Simulation summary

ZrN (zirconium(III) nitride) (Fm-3m), under isotropic tensile stress; r²SCAN (remark: past the first instability in r2SCAN); lowest phonon frequency at 8% mean linear strain (small-supercell wavevectors, translational modes excluded, negative if imaginary): -1.27 THz; lowest phonon frequency at 12% mean linear strain (small-supercell wavevectors, translational modes excluded, negative if imaginary): -4.77 THz
Ru (elemental ruthenium) (Fm-3m), strained along the (110) plane normal, no lateral cell relaxation; r²SCAN (remark: run without spin, though a magnetic state lies lower at the highest stress); minimum phonon frequency over q-points commensurate with a small supercell at a tensile strain of 3% (excluding acoustic modes at Γ, imaginary given as negative): 2.14 THz
CoAl (cobalt monoaluminide) (Pm-3m), (110) biaxial tension, equal in-plane strains, zero out-of-plane normal stress; r²SCAN (remark: run without spin, though a magnetic state lies lower at the highest stress); min. phonon freq. (12% biaxial strain, small-supercell q-points, excl. Γ acoustic modes, imaginary if < 0): 1.89 THz
Pd2Si (dipalladium silicide) (P-62m), Fe2P-type crystal, [0001] shear loading on (11-20), cell otherwise free to relax; r²SCAN; min. optical phonon freq. (Γ point, 14% shear strain, imaginary if < 0): 1.03 THz
WC (P-6m2), WC-type structure, under a constant hydrostatic pressure of 4 GPa, in tension along [2-1-10], other stresses relaxed, stress and strain counted from the hydrostatic state; r²SCAN; minimum phonon frequency over q-points commensurate with a small supercell at a tensile strain of 20% (excluding acoustic modes at Γ, imaginary given as negative): 3.49 THz
CeO2 (ceric oxide) (Fm-3m), CaF2-type, under uniaxial tensile stress along [100]; r²SCAN (remark: run without spin, though a magnetic state lies lower at the highest stress); minimum phonon frequency over q-points commensurate with a small supercell at a tensile strain of 5% (excluding acoustic modes at Γ, imaginary given as negative): 1.75 THz
CrSi2 (chromium disilicide) (P6222), C40-type, sheared along [1-100] on the (11-21) plane, remaining stresses relaxed to zero; r²SCAN; min. optical phonon freq. (Γ point, 21% shear strain, imaginary if < 0): 5.37 THz
ZrAl3 (I4/mmm), D023 structure, in shear on (001) along [110], other stresses relaxed; r²SCAN; min. phonon freq. (17.5% shear strain, small-supercell q-points, excl. Γ acoustic modes, imaginary if < 0): 2.33 THz